Calculated properties

[r²SCAN] Rb2Sc2Bi2S (I4/mmm): density = 5.049 g/cm³, mean distance to the nearest neighbour = 2.940 Å, lattice constant a = 4.989 Å, lattice constant c = 18.79 Å, mean distance from the S site to its 4 nearest neighbours = 2.494 Å
[HSE06] CsKTi2O12I2 (C2), +1.6% biaxial strain in the (001) plane: theoretical smallest direct gap = 3.779 eV, energy relative to the unstrained cell = 1.930 meV/atom, mean in-plane stress, positive in tension = 1.154 GPa
[PBEsol] 2H-ScCuO2, +2.4% shear strain between [1-100] and [11-20]: energy relative to the unstrained cell = 1.651 meV/atom, shear stress = 1.756 GPa
[r2SCAN+rVV10] TiCoPtAl (F-43m), +1.2% uniaxial strain along [001]: theoretical band gap = 0.00 eV
[PBEsol] MoAu5 (Cmmm), on the lattice of MoRh5: net moment = 0.13 μB per atom
[HSE06] B20 RuGe (P213), +0.75% uniaxial strain along [001] (remark: doubtful): onset of strong absorption (10 per μm) = 0.655 eV, reflectance at 589 nm = 50.09 %, refractive index at 589 nm = 4.813, extinction coefficient at 589 nm = 2.188, refractive index at 193 nm = 2.709, extinction coefficient at 193 nm = 2.695
[PBEsol] Ni2MnFe (Pmmm) (remark: doubtful): net moment = 1.08 μB per atom
[PET-OMat-S (machine-learned potential)] PtAg3 (Pm-3m), at 4 GPa: volume = 16.5 Å³ per atom
[PBEsol] Co5PdNi2 (R3m), at 5 GPa: net moment = 1.22 μB per atom
[r²SCAN] AgNa2Cl3 (P-3m1): elastic constant C33 = 47.93 GPa, elastic constant C44 = 14.81 GPa, Poisson's ratio (Hill average) = 0.327, longitudinal speed of sound in a polycrystal = 3.976 km/s, transverse speed of sound in a polycrystal = 2.015 km/s, elastic Debye temperature = 240.8 K
[LDA] BaLa2SnO6 (R-3): mean electron mass = 0.50 electron masses
[HSE06] WAlO4 (C2/m), +1% biaxial strain in the (100) plane: longest distance from W to its first shell of neighbours = 2.033 Å, strain normal to the (100) plane = -0.969 %